Computed values

| compound | system | functional | result |
|---|---|---|---|
| gas-phase protonolysis TS for IrF₆ + H₂O₂ → Ir(OOH)F₅ + HF | quartet spin surface | ωB97X-D3(BJ) | r_H–F (forming bond) 0.94 Å; Mayer bond order of the developing hydrogen–fluorine bond 0.92 |
| the transition state of the gas-phase protolysis SiF4 + CH3SH → SiF3SCH3 + HF | singlet path | ωB97X-D3(BJ) | r_H–F (forming bond) 1.21 Å; Mayer bond order of the developing hydrogen–fluorine bond 0.37 |
| protolysis transition state (NbF₅ + CH₃C(O)OH → Nb(CH₃C(O)O)F₄ + HF, gas phase) | S = 0 pathway | ωB97X-D3(BJ) | r_H–F (forming bond) 0.98 Å; Mayer bond order of the developing hydrogen–fluorine bond 0.82 |
| product-side complex in the gas-phase protolytic ligand exchange SiF(OCH₃)₃ + CH₃OH → Si(OCH₃)₄ + HF | S = 0 | ωB97X-D3(BJ) | r(H–F) for the bond made in the reaction 0.96 Å; bond order (Mayer) of the H–F bond formed on going from reactants to products 0.91 |
| the transition state of the gas-phase protolysis RhCl3F3 + HCl → RhCl4F2 + HF | quartet path | ωB97X-D3(BJ) | r_H–F (forming bond) 0.94 Å; Mayer bond order of the developing hydrogen–fluorine bond 0.89 |
| reactant adduct in the vapor-phase protolysis step In(OH)₂F + H₂O → In(OH)₃ + HF | S = 0 | ωB97X-D3(BJ) | r(H–F) for the bond made in the reaction 2.41 Å; bond order (Mayer) of the H–F bond formed on going from reactants to products 0.02 |
| the product complex of the gas-phase protolysis HfF3I + HI → HfF2I2 + HF | singlet | ωB97X-D3(BJ) | r(H–F) for the bond made in the reaction 0.95 Å; bond order (Mayer) of the H–F bond formed on going from reactants to products 0.87 |
| gas-phase protonolysis TS for RhF₆ + HCl → RhClF₅ + HF | quartet path, step 2 of 2 | ωB97X-D3(BJ) | r(H–F) for the bond made in the reaction 0.95 Å; bond order (Mayer) of the H–F bond formed on going from reactants to products 0.90 |